Calculated properties

r2SCAN+D4 gives a sheet of SiS$_{2}$ (parallel-stacked bilayer, S on top of S) an electron affinity of 5.00 eV.
r2SCAN+D3(BJ) predicts that zinc-blende ZnSe (F-43m) has a reciprocal of the direction-averaged inverse hole effective mass of 0.281 m0. In the lab, ZnSe (F-43m) shows a hole mass of 0.6 m_e (density-of-states).
HSE06 gives Mo$_{2}$C (P-3m1) a bulk elastic modulus of 305 GPa. Experiment gives Mo2C (phase not stated) a bulk modulus of 307 GPa.
HSE06 predicts that Ti$_{2}$GaZn$_{3}$ (R-3m) has a formation enthalpy of -0.29 eV per atom.
AFQMC predicts that 1T-GeS$_{2}$ has an atomization energy per atom of 3.618 eV per atom. In the lab, GeS2 (phase not stated) shows a cohesive energy of 3.63 eV per atom (heats of formation).
HSE06 gives Mg$_{2}$NiAl (P6$_{3}$/mmc) a N(E) within ~0.4 eV of E$_{F}$ of 0.286 states/eV per atom.
HSE12+SOC gives ordered Sc$_{3}$Si$_{0.5}$Ge$_{0.5}$S$_{2}$ (Pmmm) (m/n superlattice, m = 1, n = 1) a calculated electronic band gap of 0.00 eV.
MACE-MPA-0 (machine-learned potential) predicts that CoCuAuNi2 (P4mm) (1 + 1 superlattice) has an average volume per atom of 12.7 Å^3/atom.